Calculated properties

## O interstitial at the Σ27 boundary joining (1 4̄ 1) and (1̄1 4̄ 5) planes of two bcc Mo grains, asymmetric, misorientation 35.4°, rank 2 among 87 sites, lowest MLIP energy first, solute density 0.79 nm⁻²
DFT-r2SCAN results
remark: not checked against measurements; the solute changed the boundary's structure
energy of segregation from the most favorable bulk Mo site (negative for exothermic segregation): -2.37 eV